DFT results

r2SCAN meta-GGA run on Ti:HfO2 in the non-polar Pbcn phase, 25% Ti on cation sites, stress-free, Hf24Ti8O64 SQS supercell, one configuration (remark: not checked against measurements) finished: shortest pseudocubic lattice parameter = 4.826 angstrom, length of the middle pseudocubic axis = 5.134 angstrom, longest cell edge in the pseudocubic setting = 5.683 angstrom